single Si vacancy in the near-interface region of Si2N2O on (001)-oriented Si, depth 2.3 Å in Si (interface 1), site coordinated by 4 Si / HISS (remark: one site in one model; one charge is only metastable; a nearby site is lower; a lower state of another sort isn't counted; not converged with the cell's size; the same calculation in HSE06 missed its lab check) / transition level above valence band of Si (-1/-2): 1.60 eV
boron substituting for silicon with added hydrogen close to the interface between HfO2 and Si(001), 8.6 Å into the silicon from its upper (001) interface with HfO2 (interface 1) / HISS (remark: one site in one model; one charge is only metastable; the same calculation in HSE06 missed its lab check) / transition level above valence band of Si (0/-1): 1.65 eV
V_O–H complex near the Si(001)/Si4O5N2 interface, depth in a-Si4O5N2 = 4.7 Å, relative to interface 1 / HISS (remark: one site in one model; one charge is only metastable; the passivant doesn't stay bonded at the defect; the defect moves or rebonds away from this site; its rebonding leaves an atom further out short of a bond; its depth differs with its charge; the same calculation in HSE06 missed its lab check) / transition level above valence band of Si (+3/+2): -0.58 eV / transition level above valence band of Si (+3/+1): -0.95 eV / transition level above valence band of Si (+2/+1): -1.33 eV
vacancy on the Si site near the interface of the HfO2/SiO2 layers on Si(001), 4-fold Si-coordinated site in Si, 1.7 Å away from interface 1, where the upper Si(001) face meets SiO2 / HSE06 (remark: one site in one model; one charge is only metastable; includes a wider rearrangement of the stack; not converged with the cell's size; this method missed its lab check) / transition level above valence band of Si (-1/-2): 1.18 eV / transition level below conduction band of Si (-1/-2): -0.05 eV / transition level above valence band of amorphous SiO2 (-1/-2): 5.14 eV / transition level below conduction band of amorphous SiO2 (-1/-2): 2.34 eV / transition level above valence band of amorphous HfO2 (-1/-2): 4.38 eV / transition level below conduction band of amorphous HfO2 (-1/-2): 1.17 eV